Simulation summary

[B3PW91] Rb2MgZnAu2Te4 (C222) (remark: doubtful: it includes the strain energy of another functional's geometry): energy of mixing from RbMgAuTe2 and RbZnAuTe2 in the Cmme structure = -0.020 meV/atom